We ran LDA on lacunar spinel GaV4Se8 [F-43m] and found that its ΔEf is -0.76 eV per atom.
When columbite-type MgNb2O6 is calculated with PBE+D3 (remark: of the electrons alone, at long wavelengths), the n is 2.21 and the birefringence Δn is 0.220.